DFT results

DFT (PBEsol) predicts that SrMgZn$_{4}$P$_{4}$ (strontium magnesium zinc phosphide) (C2/m, monoclinic) has a volume of 19 Å³/atom.